DFT results

gas-phase dissociation Si(CH2SiMe3)F3⁻ → SiF3 + CH2SiMe3⁻ by ωB97M-V//ωB97X-D3(BJ) (remark: not checked against measurements; the ion is at best metastable; a dipole-bound anion wouldn't show in this basis) → ΔE$_{diss}$(0 K) 2.77 eV
near-interface oxygen vacancy in a-HfO$_{2}$/a-InGaZn$_{4}$O$_{7}$, 4.0 Å into the amorphous InGaZn4O7 from interface 2, at a site bonded to 1 Ga + 2 Zn by HSE06 (remark: one site in one model; one charge is only metastable; the glass itself may hold the carrier; includes a wider rearrangement of the stack; not converged with the cell's size; a lower structure may be missing; this method missed its lab check; includes rebonding) → vertical trap level E$_{T}$ − E$_{V}$(a-InGaZn$_{4}$O$_{7}$) for charge +1 → +2 0.89 eV, Franck-Condon relaxation energy in charge state +2 after the vertical transition from +1 2.31 eV, ΔQ = (Σ m$_{i}$ ΔR_i²)^½ between charge states +2 and +1 30.0 amu^½ Å
HfSi$_{2}$ [Cmcm], Si_Hf-V_Hf pair by r²SCAN (remark: not checked against measurements; a lower path may exist) → activation volume of migration along the c axis 10.7 Å3, ν* (Vineyard), ∥ c 13 THz, modulus of the saddle-point imaginary phonon frequency for c-axis migration 1.8 THz
Ge [Fd$\bar{3}$m], substitutional Al on the Ge site at the 90° Shockley partial dislocation, Burgers vector 1/6⟨112⟩, line along ⟨110⟩, glide plane (111), core structure: glide set, with the double-period reconstruction, one defect per 16.1 Å of line by r²SCAN → d$_{NN}$(Al), bulk, q = -1 2.45 Å, Löwdin atomic charge on Al in the bulk (q = -1) 0.14 e
hcp Ru (10$\bar{1}$1)[1$\bar{2}$10] symmetrical tilt grain boundary containing W, substituting for Ru, 7.6 solute atoms per nm² by LAK + Landauer transport (remark: the same calculation in r2SCAN missed its lab check on pure metals' clean boundaries; may not be converged) → additional specific resistance due to the solute 0.226 fΩ m², specific resistance (resistance × area) 0.514 fΩ m², 1 − T̄ (T̄ = mean electron transmission probability) 45.6 %, Landauer conductance per unit area 0.8867 ×10¹⁵ S/m²
hexagonal La2O3 [P-3m1], vacancy of O, in its lowest form at each charge by DD-r²SCAN (remark: the supercell may bias an open shell's anisotropy; not checked against measurements) → minimum eigenvalue of the elastic dipole tensor P(q = +1), electron chemical potential at the VBM (positive for a defect that expands the host) 2.7 eV, elastic dipole tensor, middle principal component, q = +1, E$_{F}$ at VBM, positive if the defect expands the lattice 4.5 eV, P$_{max}$(q = +1, E$_{F}$ = E$_{VBM}$), largest eigenvalue of the elastic dipole tensor (positive = expansion) 4.5 eV
Si(100)-(2×1):H with one H per dimer atom, reaction Si-H* + Mo(NMe2)4 → Si-NMe2* + MoH(NMe2)3 (Mo(NMe2)4 = tetrakis(dimethylamido)molybdenum), 1.18 nm² cell, gas at 10 Pa by transition-state theory on r²SCAN+rVV10 (remark: this method missed its lab check on sticking probabilities; an electron probably moves on adsorption; from a constrained structure, not a true saddle; with estimated vibrations) → lg(r$_{net}$ / s⁻¹) per site, competing pathways excluded, T = 150 °C -5.0, lg(r$_{net}$ / s⁻¹) per site, competing pathways excluded, T = 250 °C -4.3, lg(r$_{net}$ / s⁻¹) per site, competing pathways excluded, T = 350 °C -3.7, lg(r$_{net}$ / s⁻¹) per site, competing pathways excluded, T = 450 °C -3.3
YF3(010), reaction Y* + 3 F* + C2H6(g) → Y vacancy + YF2(C2H5)(g) + HF(g) at a top Y atom (originally bonded to 8 F), 1.66 nm² cell by rev-vdW-DF2//r²SCAN+rVV10 (remark: r2SCAN+rVV10 missed its lab check on which materials etch) → overall reaction energy per atom removed 8.24 eV
Rh [Fm$\bar{3}$m], suspended (100)-oriented film, 0.76 nm in thickness,, 4 atomic layers by r²SCAN (remark: magnetic here, unlike the bulk, perhaps spuriously; functionals differ widely on its moments) → maximum atomic magnetic moment 0.62 μB, lowest signed atom-resolved magnetic moment (positive along the largest moment) 0.20 μB, signed sum of atomic magnetic moments in the 4-atom cell 1.64 μB
hexagonal GaN, interstitial Ta atom by r²SCAN with HSE06 band edges (remark: a lower state may be missing; spin-orbit coupling matters here, and is left out; less sure for a partly filled d or f shell; the host's gap may be too narrow; the guest may have taken a host atom's site) → trap level E$_{t}$ − E$_{v}$ (2+/1+) 2.89 eV, trap depth E$_{c}$ − E$_{t}$ (2+/1+) 0.33 eV
AgCl (100), reaction Ag* + Cl* + CF3COOH(g) → Ag(CF3COO)* + HCl(g) at a top Ag atom (originally bonded to 4 Cl), 1.81 nm² cell by ωB97M-V//r²SCAN+rVV10 (remark: not checked against measurements; the whole slab distorted, so it may not be the real surface) → reaction energy of ligand uptake 0.82 eV
zinc-blende InP, Na substitutional on In, charge -2, no free-carrier scattering, 1e20 defects/cm³ by HSE06 (partly with r²SCAN force constants) + T-matrix and Boltzmann transport (remark: the same calculation in r2SCAN missed its lab check on dopants that give free carriers; the defect's scattering is probably a little low) → mean defect scattering rate of 0.5 THz phonons 0.17 ns⁻¹, mean defect scattering rate of 1 THz phonons 4.0 ns⁻¹, mean defect scattering rate of 1.5 THz phonons 53 ns⁻¹, mean defect scattering rate of 2 THz phonons 71 ns⁻¹, mean defect scattering rate of 3 THz phonons 44 ns⁻¹